Crystal	Space group	Case	Theory	Remark	Result
interstitial O in a-InGaZnO<sub>4</sub> at a reduced density of 5.24 g/cm³	-	peroxide site, bond lengths at q = 0: O–In 2.14 and 2.15 Å on one end, O–Zn 2.04 Å and O–In 2.28 Å on the other, E<sub>F</sub> = E<sub>C</sub>, μ_O = ½E(O<sub>2</sub>)	DFT-r2SCAN	a learned potential made the glass; not checked against measurements, and a related check on crystals missed; one site in one model; includes a lasting rearrangement of the glass	formation energy (charge -2) -1.28 eV
polar orthorhombic (Pca21) HfO2 with Mo on 12.5% of the cation sites and compensating vacancies on 6.25% of the cation sites	-	stress-free, one quasi-random Hf26Mo4O64 cell	DFT-HSE06	not checked against measurements	calculated band gap (counting any defect levels) 3.73 eV
an isolated pair of neutral Zr and Hg atoms	-	lowest electronic state found, relative to the separate atoms	scalar-relativistic PBE0	not checked against measurements	interaction energy (1.4 Å apart) 49.64 eV; interaction energy (1.5 Å apart) 33.71 eV; interaction energy (1.6 Å apart) 22.97 eV; interaction energy (1.8 Å apart) 10.60 eV; interaction energy (2 Å apart) 4.633 eV; interaction energy (2.2 Å apart) 1.733 eV
hydroxylated α-cristobalite SiO<sub>2</sub>(101) (single silanols, 4.9 OH/nm²)	-	Zr atom (bonded to 4 Br, and to 2 O of the surface) of intact adsorbed ZrBr4, coverage = 0.61/nm2	PBEsol ΔSCF on r2SCAN+rVV10 geometries	its lab check passed, but had no case like this; its calibration, in a metal, may not carry over; less sure for a transition metal in a compound	core-level Zr 3d5/2 binding energy (from the vacuum level of the adsorbate-free surface, calibrated to one measured line) 187.84 eV
iridium oxide	P4<sub>2</sub>/mnm	vacancy-assisted Ru migration, on the Ir sublattice, in a pair with one Ir vacancy	RPBE on r2SCAN geometries	not checked against measurements; a lower path may be missing; activation energies built on it missed their lab check	migration barrier (in all three dimensions) 3.92 eV; top of the highest hop in which the guest moves (above the lowest guest-vacancy pair) 3.61 eV
interstitial H in amorphous In-Zn oxide (In:Zn = 5:1)	-	mean over samples, Fermi level at the conduction band minimum, against ½H2	HISS	a learned potential made the glass; the activation energy is too high, to judge by measurements	lowest formation energy plus long-range migration barrier (charge +1) 0.04 eV
borophosphosilicate glass with three B and two P to 14 Si (modelled as Si28B6P4O75)	-	reaction P-O + H2 → P-H + H-O of one molecule with one P-O bond, at one 1.56 Å bond picked as typical, with the attacked P bonded to 4 O, and the leaving O to 1 P and 1 Si at an angle of 143° to the bond	r2SCAN+rVV10	the glass is a bond-switching model; other bonds change too; the highest of 2 saddles; the H passes by way of another atom; a higher saddle may lie on the way	zero-point correction to the transition-state energy (relative to the free gas and the empty glass) 0.12 eV
BBr<sub>3</sub>/Mo(111)	-	-	rev-vdW-DF2	some starts fell apart, so it may be short-lived	shortest bond from adsorbate Br to surface Mo 2.60 Å; shortest bond from adsorbate B to surface Mo 2.26 Å; longest Br-B bond length within the adsorbate 2.20 Å
(0001) surface of rhenium carrying 3.8 Cl per nm² on the terrace	-	etch step *ReCl3 + *Cl → ReCl4(g) (the Re is an adatom, and takes Cl from the terrace), simulation cell with a 1.05 nm² cross-section parallel to the surface	rev-vdW-DF2//r2SCAN+rVV10	not checked against measurements	reaction energy (to the adsorbed product in its lowest form found) 0.28 eV
near-interfacial V_O defect with one N atom added, a-Al<sub>2</sub>O<sub>3</sub> on a-InGaZn<sub>4</sub>O<sub>7</sub>	-	d<sub>int</sub> = 0.2 Å (in a-InGaZn<sub>4</sub>O<sub>7</sub>, from interface #2)	TASK	one site in one model; shallow levels aren't counted; includes a wider rearrangement of the stack	stable charge with the Fermi level at the VBM of amorphous InGaZn4O7 3 e; stable charge with the Fermi level at the CBM of amorphous InGaZn4O7 -1 e
the reaction CH3C(O)O* + O* → CH2C(O)O* + OH* on Rh(211)	-	-	r2SCAN+rVV10//rev-vdW-DF2	the same calculation in rev-vdW-DF2 missed its lab check; the slab's lower magnetic state isn't used	activation barrier from the separately adsorbed reactants 1.50 eV
Pb single atom + V_S(top) + V_S(bottom), same column, in free-standing 1H-WS<sub>2</sub> monolayer	-	-	rev-vdW-DF2 on r2SCAN+rVV10 geometries	the same calculation in r2SCAN+rVV10 missed its lab check	binding energy (at its deepest site, against the free atom, positive if bound) 2.70 eV; energy relative to the free atom (at the transition state for passing through) 2.89 eV; energy relative to an adatom on the pristine sheet (at its deepest site) -1.71 eV; energy relative to an adatom on the pristine sheet (at the transition state for passing through) 3.88 eV
O-deficient antipolar orthorhombic (Pbca) Hf<sub>0.25</sub>Zr<sub>0.75</sub>O<sub>2</sub> with 4.69% of the O sites vacant, uncompensated	-	cell and ions relaxed to zero stress, single Zr<sub>24</sub>Hf<sub>8</sub>O<sub>61</sub> SQS cell	r2SCAN+rVV10	not checked against measurements	energy relative to the polar Pca21 phase -18.8 meV per formula unit
wz-AlN:Mg,Hf with 16.7% Mg and 16.7% Hf as percentages of all cation sites	-	(0001)-oriented film at -3% biaxial strain, single Al<sub>32</sub>Mg<sub>8</sub>Hf<sub>8</sub>N<sub>48</sub> special quasirandom structure, monodomain	DFT-r2SCAN	the same calculation in r2SCAN+rVV10 missed its lab check	piezoelectric constant d33,f of a clamped film (along its normal) 4.57 pm/V
the reaction Ta(CH3O)(NH3)* → Ta(NH3)* + CH3O* on N-terminated ε-TaN(10-11)	-	-	harmonic transition-state theory on rev-vdW-DF2	this method missed its lab check on barriers	log10 of the forward rate constant in s⁻¹ (200 °C) 0.3; log10 of the forward rate constant in s⁻¹ (300 °C) 2.2; log10 of the forward rate constant in s⁻¹ (400 °C) 3.6; log10 of the backward rate constant in s⁻¹ (300 °C, per site at unit coverages) 2.9
monoclinic zirconia	-	vacancy–H defect pair (v<sub>Zr</sub>–H<sub>i</sub>), charge -3, atom: O with 1 H at 0.99 Å and 2 Zr at 2.09 to 2.18 Å, 1.0 Å from the defect	HSE06 ΔSCF on r2SCAN geometries	such values missed their lab check	core-level O 1s binding-energy shift (relative to the same site in the perfect crystal) 0.59 eV; core-level O 1s binding-energy shift (relative to the mean over O's sites in the perfect crystal) 0.34 eV
amorphous HfO2 with 6.7 OH per nm²	-	tetrakis(dimethylamido)hafnium adsorbed on a full inhibitor layer of benzenethiol (bound by PhSH + OH* → C6H5S* + H2O; 4.2 per nm²), 1.19 nm² cell, gas at 10 Pa	transition-state theory on HSE06-D3(BJ)//r2SCAN+rVV10	not checked against measurements; one patch of a glass that a learned potential made; with estimated vibrations	log10 of the equilibrium fractional coverage by the intact molecule, ignoring reactions (250 °C) -8.1
a-In–Ga–Zn–O with cation ratio In:Ga:Zn = 2:1:2	-	O atom (bonded to 2 In and 1 Zn at 1.88 to 2.15 Å), defect-free, melt-quenched sample 1	HSE06 on r2SCAN geometries	such values missed their lab check; a learned potential made the glass	quadrupole coupling C_Q of ¹⁷O 6.02 MHz
F interstitial in 1:3:6 (In:Ga:Zn) amorphous In-Ga-Zn oxide	-	fluoride site in the -1 state, F–cation distances 1.99 Å (Ga) and 2.18 Å (Zn), E<sub>F</sub> at the CB edge, ref. ½F<sub>2</sub>	DD-PBE0	a learned potential made the glass; not checked against measurements; one site in one model	formation energy (charge -1) -4.04 eV
the reaction Ta(CH3O)5(g) + 2/3 Si3H8(g) → TaSi2(s) + 5 CO(g) + 61/6 H2(g)	-	-	ωB97M-V with measured sublimation enthalpies and rev-vdW-DF2's formation energy of the solid	this method missed its lab check	reaction enthalpy at 298 K 6.82 eV
extra H atom at an interstitial site near the amorphous HfO<sub>2</sub>/amorphous In<sub>3</sub>GaZn<sub>2</sub>O<sub>8</sub> interface	-	0.8 Å deep in the amorphous In<sub>3</sub>GaZn<sub>2</sub>O<sub>8</sub> measured from interface #2, number of bonds: 1 to O for charge +1 e, 1 to In for charge -1 e	DFT-HSE06	one site in one model; one charge is only metastable; this method missed its lab check; includes rebonding	mass-weighted displacement ΔQ between the charge states (+1/-1) 10.3 amu^½ Å
Pd<sub>3</sub>La<sub>7</sub>	P6<sub>3</sub>mc	r2SCAN-relaxed structure	r2SCAN with spin–orbit coupling	-	product ρλ of resistivity and mean free path (constant mean free path, along a) 40.7 ×10⁻¹⁶ Ω m²; product ρλ of resistivity and mean free path (constant mean free path, along c) 23.0 ×10⁻¹⁶ Ω m²; product ρλ of resistivity and mean free path (constant mean free path, from the conductivity's mean over directions) 32.4 ×10⁻¹⁶ Ω m²
H_i defect in amorphous In-Zn oxide, cation ratio In:Zn = 1:2	-	-	DFT-HSE06	a learned potential made the glass; not checked against measurements; the RPA puts such levels lower in energy	standard deviation over samples of the transition level (+1/-1, between each charge's most stable site, counting only the hydride at -1) 0.09 eV
P21/c ZrO<sub>2</sub> with 3.12% of the cations replaced by Mg, charge-balanced by O vacancies at 1.56% site concentration	-	polar-phase (001) in-plane lattice, ε<sub>∥</sub> = +1%, this phase in its lowest-energy epitaxial orientation, single quasirandom Zr<sub>31</sub>MgO<sub>63</sub> supercell	DFT-r2SCAN	not checked against measurements	mean static permittivity (at fixed strain) 20.5; static permittivity normal to the film (at fixed strain, with its long axis along the film's normal and its twofold axis in the film's plane) 17.1; mean optical permittivity 4.80; lowest principal static permittivity (at fixed strain) 16.9; middle principal static permittivity (at fixed strain) 22.0; highest principal static permittivity (at fixed strain) 22.6
adsorbed Ru(CO)<sub>4</sub> on Ru(0001) with preadsorbed O at 7.9 atoms/nm²	-	1.02 nm² of surface per periodic cell	rev-vdW-DF2	-	shortest bond from adsorbate Ru to surface Ru 2.64 Å; shortest bond from adsorbate C to surface Ru 2.03 Å; longest Ru-C bond length within the adsorbate 1.97 Å; longest C-O bond length within the adsorbate 1.23 Å; Ru-O bond length within the adsorbate 2.26 Å
vapor-phase ligand metathesis of MoO<sub>2</sub>Cl<sub>2</sub> with SiH<sub>2</sub>Cl<sub>2</sub> giving MoH(O)<sub>2</sub>Cl and SiHCl<sub>3</sub>	-	-	transition-state theory with Eckart tunneling on PW6B95-D3(BJ)//ωB97X-D3(BJ)	not checked against measurements	log10 of the rate constant in cm³ molecule⁻¹ s⁻¹ (100 °C, high-pressure limit) -28.8; log10 of the rate constant in cm³ molecule⁻¹ s⁻¹ (200 °C, high-pressure limit) -25.9; log10 of the rate constant in cm³ molecule⁻¹ s⁻¹ (300 °C, high-pressure limit) -24.0; log10 of the rate constant in cm³ molecule⁻¹ s⁻¹ (400 °C, high-pressure limit) -22.6
the gas-phase ion-pair formation e⁻ + WO2Br2 → WOBr2⁺ + O⁻ + e⁻	-	-	B2GP-PLYP-D3(BJ)//ωB97X-D3(BJ)	not checked against measurements	thermochemical threshold energy at 0 K 14.25 eV
the reaction Ru(acac)(CO)* → Ru(CO)* + acac* on Ru/Si-terminated CsCl-type RuSi(110)	-	acac: acetylacetonate	rev-vdW-DF2	this method puts whole depositions too far uphill	reaction energy (each species adsorbed separately) 0.95 eV
two-atom system of uncharged Sc and Mn in free space	-	lowest state found, referenced to the free atoms	scalar-relativistic r2SCAN	not checked against measurements	interaction energy (1.8 Å apart) -0.530 eV; interaction energy (2 Å apart) -0.806 eV
otherwise unpassivated Si(001)-(2×1) with Ge in the topmost layer	-	reaction BH* → B* + H* (decomposition of an adsorbed fragment; the group's H moves to a surface Ge atom that is three or more bonds from its site) bridging neighbouring atoms of two dimers in one row (Ge and Ge), cell cross-section 2.36 nm² parallel to the surface	RPBE//r2SCAN+rVV10	r2SCAN+rVV10 missed its lab check on barriers; a lower path may exist; a spin crossing wasn't calculated; a state with two lone dangling bonds may have a lower, spin-polarized form; the reference surface relaxed to a lower form; the surface rearranged as it relaxed	activation barrier 2.44 eV
SH-decorated oxygen vacancy close to the a-SiO<sub>2</sub>/a-InGaZnO<sub>4</sub> interface in model 2	-	d<sub>int</sub> = 0.5 Å (in a-InGaZnO<sub>4</sub>, from interface #1)	DFT-HSE06	one site in one model; the passivant doesn't stay bonded at the defect	net spin moment (charge state +1) 0.00 μB
amorphous In-Ga-Zn oxide (In:Ga:Zn = 4:1:1)	-	In atom (bonded to 6 O; 3.36 Å from the defect) at interstitial H (charge -1; as H on metal; nearest metals Zn at 1.8 Å, In at 1.8 Å, In at 2.8 Å, Ga at 2.9 Å and In at 3.0 Å)	DFT-r2SCAN	not checked against measurements; a learned potential made the glass; usually not the lowest form at this charge; without the cell's charged background, about 0.2 eV higher per unit of positive charge; with the core hole its sign may differ	initial-state In 1s binding-energy shift (relative to its element's mean in the defect-free film) -0.22 eV; initial-state In 1s binding-energy shift (relative to the same atom without the defect) -0.10 eV